Calculated properties

Within r2SCAN meta-GGA, an O vacancy with added Cl near the interface of amorphous HfO2 on amorphous SiO2 (0.3 Å into the amorphous HfO2 from interface 1) (remark: one site in one model; a lower structure may be missing; not checked against measurements) is found to have an energy change on passivation, atoms exchanged with Cl<sub>2</sub> molecules, Fermi level at midgap of amorphous HfO<sub>2</sub> (negative if exothermic) of -2.26 eV and an energy change on passivation from HCl, evolving 1/2 H<sub>2</sub>, with the Fermi level at midgap of amorphous HfO<sub>2</sub> (exothermic < 0) of -1.30 eV.

Within HSE06 hybrid DFT, a Ge dangling bond (backed by three Ge) with added Cl near the interface of SiO2 on Ge(001) (1.0 Å into the Ge from interface 2) (remark: one site in one model; the site was built around H, so may be tight; a lower structure may be missing; not checked against measurements) is found to have an energy of passivation with Cl<sub>2</sub> molecules as the source or sink of atoms (E<sub>F</sub> midway between the Ge VBM and CBM, negative if exothermic) of -1.41 eV and a reaction energy ΔE of defect + HCl → passivated defect + 1/2 H<sub>2</sub> (Fermi level at Ge midgap, negative when exothermic) of -0.43 eV.

Within HSE06 hybrid DFT, Ge_3≡Ge• + Cl near the HfO<sub>2</sub>/Ge(001) interface (0.4 Å into the Ge from interface 1, the upper (001) face of Ge against HfO2) (remark: one site in one model; the site was built around H, so may be tight; a lower structure may be missing; not checked against measurements) is found to have an energy of passivation with Cl<sub>2</sub> molecules as the source or sink of atoms (E<sub>F</sub> midway between the Ge VBM and CBM, negative if exothermic) of -0.31 eV and a reaction energy ΔE of defect + HCl → passivated defect + 1/2 H<sub>2</sub> (Fermi level at Ge midgap, negative when exothermic) of 0.67 eV.